Computed values

Sc3Zn2Cd in P4/mmm was studied in r2SCAN meta-GGA, where its 300 K lattice-scattering resistivity in the basal plane equals 26.27 μΩ-cm, its c-axis ρe-ph at room temperature equals 27.12 μΩ-cm, its total EPC strength λ equals 0.304 and its electron MFP at room temperature equals 5.066 nm.
Within r2SCAN meta-GGA, CaGaN in P4/nmm, No. 129 is found to have a 300 K lattice-scattering resistivity in the basal plane of 9.797 μΩ-cm, a c-axis ρe-ph at room temperature of 85.56 μΩ-cm, a total EPC strength λ of 0.283 and an electron MFP at room temperature of 18.08 nm.